DFT results

With r2SCAN+rVV10 with HSE06 band edges, we obtain for a B interstitial (B_{i}) in orthorhombic Sb2Se3 (remark: a lower state may be missing) a ZPL for capture of a valence-band hole (initial charge state +2) of 0.77 eV.
With r2SCAN+rVV10, we obtain for hydroxylated m-ZrO2(001) (7.5 bridging OH nm⁻²) after exchange of 5.6 OH nm⁻² for Br (surface unit cell of 1.07 nm²) a mean atoms-in-molecules (AIM) charge by Bader partitioning for added Br with Zr coordination number 2 of -0.64 e and an average Br–Zr distance for added Br with 2 bonded Zr neighbours of 2.777 Å.
Calculations on the breaking of the Hf-O bond in a cluster model of HfO2, HfF3-OHf(OH)3, on reaction with OH⁻ in the aqueous phase (with 3 extra water molecules treated explicitly, 1 mol L⁻¹ etchant, via hydrolysis) with LC-ωPBE-D3(BJ)/SMD//B3LYP-D4 (remark: this method missed its lab check; includes the metal's uptake of water; the metal may hold too few waters; forms with a further bridge, which can be much lower, were left out) yield a free energy of the pre-reaction complex with respect to the isolated reactants at 25 °C of -182.5 kJ/mol, a free energy barrier to Hf–O bond breaking measured from the isolated reactants at 25 °C of -112.8 kJ/mol and a Gibbs free energy of the product complex relative to the separated reactants at 25 °C of -135.2 kJ/mol.
Calculations on the etch step *RuO2 + *O → RuO3(g) (the Ru is an adatom, and takes O from the terrace) on Ru(10-10) with its terrace covered by 1.1 O per nm² (surface unit cell of 0.92 nm²) with RPBE//r2SCAN+rVV10 (remark: not checked against measurements; a higher saddle may lie on the way; its electronic state is in doubt; r2SCAN+rVV10's magnetism here may be an artefact; the saddle may be that of another motion) yield a barrier height of 0.57 eV, an E_a,rev (from the adsorbed products) of 0.01 eV and an overall activation barrier including product desorption (maximum energy increase from any state to a subsequent one) of 5.40 eV.
With r2SCAN with HSE06 band edges, we obtain for Re incorporated on the Sc sublattice (ReSc) in cubic Sc2O3 (site 8a, first coordination shell 6 × O, average site–O distance 2.12 Å) (remark: such peaks were too low in GaN) a peak photon energy emitted if electron capture by the +2 charge state is radiative of 2.57 eV.
Calculations on a surface Ta atom (bonded to 5 N, and to Si of the adsorbate; 0.6 Å below the adsorbate-free surface's top heavy atom) beside intact adsorbed SiCl4 on TaN(100) (cubic, clean, distorted) (adsorbed at a surface density of 0.65 × 10¹⁴ per cm²) with r2SCAN ΔSCF on r2SCAN+rVV10 geometries (remark: its lab check passed, but had no case like this; the thin slab distorts; the surface is metastable, as it has a lower form; partly dissociated, with a bond stretched by over 18%; the slab is probably too thin, so it may be 0.4 eV off; its calibration, in a metal, may not carry over; at best metastable, as a reacted form is lower) yield a Ta 4f7/2 binding energy (referenced to the Fermi level, calibrated to one measured line) of 23.87 eV.
With ωB97X-D3(BJ), we obtain for gaseous RhH(C2H4)(acac)(SH) (acac: acetylacetonate) a dipole moment μ of 4.49 D.
Calculations on the band of the wag of NH2 bonded to two Hf (mixed with the twist of NH2 bonded to two Hf; one mode per cell) at the reacting site before the step N-H* + SiMe3(NMe2) → N-SiMe3* + HNMe2 on amine-functionalized monoclinic HfO2(001) (3.8 bridging NH2 per nm², 3.8 bridging OH per nm²) (1.1 nm² supercell) with r2SCAN+rVV10 (remark: such values missed their lab check in r2SCAN+rVV10) yield a harmonic normal-mode frequency of 728 1/cm and an ω_harm (D in place of H) of 564 1/cm.